Simulation summary

Task: estimate the r²SCAN+SOC result for ordered HgSn<sub>0.5</sub>Ge<sub>0.5</sub>As<sub>2</sub> (I-42m, No. 121).
Answer: volume 26.8 Å³ per atom

Q: What does PET-OMat-S (machine-learned potential) give for BaPb<sub>2</sub>F<sub>6</sub> (Immm, No. 71) (at p = 2.5 GPa)?
A: The volume is 18.1 Å³ per atom.